Calculated properties

Formula & Case & Functional & Remark & Result \\
\hline
amorphous InGaZnO_x (In/Ga/Zn molar ratio 1/2/1) & Zn atom (neighbours O at 1.98, 2.01, 2.10 and 2.38 Å; H at 1.78 Å; nearest metal Ga at 3.11 Å; 1.78 Å from the defect) at an O vacancy with one H 2.3 Å away (charge -1; as H on metal; the missing O was bonded to 1 In, 2 Ga and 1 Zn; the metals nearest to the vacant site are Ga at 1.6 Å, In at 1.7 Å, Ga at 2.5 Å, Zn at 2.6 Å and In at 3.7 Å) & LAK ΔSCF on r2SCAN geometries & not checked against measurements; a learned potential made the glass; metals trap two of the electrons, and in HSE06 such forms are almost never as stable as charge +1; without the cell's charged background, about 0.2 eV higher per unit of positive charge & XPS chemical shift ΔEb of the Zn 2p level relative to its mean in the defect-free film 0.24 eV \\
dissociation of adsorbed HCOOH to adsorbed HCO and OH on the Ir(111) surface with CH₂CHCH₂ preadsorbed at a coverage of 2.9 nm⁻² & 1.03 nm² of surface per periodic cell & harmonic transition-state theory on RPBE//rev-vdW-DF2 & - & log10 of the reverse reaction rate per site in s⁻¹ at unit coverages and 300 °C 9.0 \\
fluorinated (1̄11)-oriented slab of monoclinic ZrO₂ with 18.0 × 10¹⁴ fluorine atoms per cm² & ligand transfer F* + TiCl4 → Cl* + TiFCl3, which hands Cl to a top Zr atom (originally bonded to 5 F and 3 O; already with 1 Cl in place of as many F), simulation cell with a 1.33 nm² cross-section parallel to the surface & r2SCAN+rVV10 & the ligand ends on another atom; the starting surface has a lower form; the surface is metastable, as it has a lower form & d(Cl-Zr) in the product for the intended bond 4.26 Å \\
β-Si₃N₄(0001) at 6.0 Si-H/nm² plus 6.0 NH/nm² & etch step (*N)2(*NH)SiH + HF(g) + NH3(g) → (*N)2(*NH)SiF + H2(g) + NH3(g) (HF replacing H, with NH3 as the proton's relay), computational cell spanning 1.50 nm² in the surface plane & r2SCAN+rVV10 & - & outward surface dipole change per cell from before to after the step, with any gas-phase product removed -0.10 e Å \\